First-principles data

cubic Hf3GeO8 [No. 215], Y_Hf, 1 in every 6 substituted by revPBE → maximum local spin moment 0.063 μ_B
trigonal Hf2Se3Te [No. 156], neutral Se_Te, vs. pure elements, 24 atoms/cell by LDA (remark: doubtful: it includes the strain energy of another functional's geometry) → defect formation energy -0.75 eV
monoclinic NbTaHf2Te8 [No. 12] by MS2 (remark: doubtful: it includes the strain energy of another functional's geometry) → mixing energy relative to HfTaTe4 and HfNbTe4 in the P2/m structure -0.247 meV per atom
WS2 [P63/mmc] by LDA (VWN) → CBM effective mass 0.48 m0
C54 TiGe2(001) surface, film thickness 6.6 Å by PBEsol (remark: doubtful: it includes the strain energy of another functional's geometry) → surface energy per unit area 1.80 J/m2
monoclinic W2Se3S [No. 8], two-dimensional crystal, number of layers: 2 by PBE+D3(BJ) → energy of cleavage 0.60 J/m2
NaKHCl [I-4m2] by RPBE (remark: doubtful: the cell and its end members may not have kept one structure) → mixing energy relative to NaKCl2 and NaKH2 in the P4/mmm structure 28.34 meV per atom
triclinic Ti2ZrSi3O12 [No. 1] by MACE-MPA-0 (machine-learned potential) → volume per atom 16.8 Å3/atom
rhombohedral Al5PAs4 [No. 160], neutral As_Al (site 2 of 5), vs. pure elements, 40 atoms/cell by PBEsol → defect formation energy 2.23 eV
monoclinic ZnMgCl4 [No. 12] by PBE+D3(BJ) → mean interlayer d-spacing 5.843 angstrom
InAlPSb [P3m1] by PBEsol → volume per atom 27.0 Å3/atom
hexagonal Co6MoTi [No. 187], neutral H_i, 24-atom simulation cell by r²SCAN → largest host-atom relaxation distance 0.119 angstrom
zinc blende HgS(110) surface, film thickness 6.2 Å by HSE06 → conduction band minimum below the vacuum level 4.30 eV
monoclinic Sb4As3Br3 [No. 12], two-dimensional crystal, 1 layer thick by PBE+D3(BJ) → calculated band gap 0.00 eV
orthorhombic HgCd2SeTe2 [No. 44] by r²SCAN → hole conductivity effective mass (directional harmonic mean) 0.104 m0
orthorhombic NbAlO4(010) surface [No. 65], film thickness 9.7 Å by HSE06@PBE → IP 8.24 eV
CoSi2, film, in (111) orientation,, ca. 9 Å thick, outermost silicon exchanged for tungsten by PBE → DOS within ~0.2 eV of EF 0.466 states/eV per atom, spin polarization near EF 50.98 %, maximum local spin moment 0.325 μ_B
monoclinic AlPt2Co3 [No. 10], Zn_Pt (site 1 of 3), x_Zn = 12.5% by PBE → DOS within ~0.4 eV of EF 1.182 states/eV per atom, spin polarization near EF -62.83 %, total spin magnetic moment of the cell 18.85 μ_B, maximum local spin moment 1.534 μ_B
monoclinic Al5Cu [No. 10] by PW91 → calculated band gap 0.00 eV
Li2TaNbO6 [C2] by SevenNet-0 (machine-learned potential) → maximum phonon frequency at Γ (simulation cell) 732.3 cm-1
Sn2GeSi [R3m], (11-20) surface, 6.5 Å film, hydrogen-capped by PBE → film thickness t between the outermost non-hydrogen atom centers 4.298 angstrom, closest contact distance among atoms other than hydrogen 2.408 angstrom
orthorhombic HgCdSeTe [No. 25], neutral V_Se, vs. pure elements, 32 atoms/cell by PBEsol+D3(BJ) (remark: doubtful: it includes the strain energy of another functional's geometry) → defect formation energy 2.43 eV
trigonal SrBa2Si6N2O12 [No. 143] by HSE06@PBE → calculated band gap 6.34 eV
orthorhombic Ga3As2Sb [No. 44] by PET-OMAD-S (machine-learned potential) → volume per atom 24.5 Å3/atom